Compound & Case & Method & Remark & Segregation energy from the film's middle (negative if favorable) [eV per Ca] \\
\hline
a free-standing (001) film of 6 cation layers cut from polar orthorhombic (Pca21) HfO2 & polar axis c, 1×2 cell, with 2 × (OH⁻ added on the positive face and H⁺ added on the negative face), doped with 1 Ca for Hf and 1 O vacancy per 52 Å² cell, dopants in the outermost cation layer at the polarization's positive face & one-shot HSE06 on r2SCAN+rVV10 orbitals and geometries & the same calculation in r2SCAN+rVV10 missed its lab check & -0.364 \\